At the DFT-r2SCAN level, an In atom (neighbours O at 2.07, 2.11, 2.12, 2.16 and 2.19 Å; nearest metal Zn at 2.97 Å; 4.34 Å from the defect) at an O vacancy (charge +1; the missing O was bonded to 1 In, 1 Ga and 2 Zn; nearest metals Ga at 1.6 Å, In at 2.1 Å, Zn at 2.5 Å, Zn at 2.5 Å and Zn at 3.7 Å) in non-crystalline InGaZnO4 formed by cooling at 3 kelvin per picosecond (remark: a learned potential made the glass; this form is never the stable one in HSE06) shows an atomic s spin population ρs in the PAW sphere of 0.003 electrons, a p contribution to the atom's net spin in its projector augmented-wave (PAW) sphere of 0.002 electrons and a spin-up minus spin-down d occupation in the atom's PAW sphere of 0.001 electrons.

At the LAK on r2SCAN geometries level, an O atom (neighbours Ga at 1.88 Å (which has 3 O), In at 2.15 Å (6 O), In at 2.16 Å (5 O); 2.87 Å from the defect) at an O vacancy (charge +1; the missing O was bonded to 1 In and 2 Ga; nearest metals Ga at 1.8 Å, In at 2.0 Å, Ga at 2.2 Å, Zn at 3.4 Å and In at 3.6 Å) in amorphous In-Ga-Zn-O (In:Ga:Zn = 2:1:1) (remark: a learned potential made the glass; this form is never the stable one in HSE06) shows an atomic s spin population ρs in the PAW sphere of 0.006 electrons and a p contribution to the atom's net spin in its projector augmented-wave (PAW) sphere of 0.044 electrons.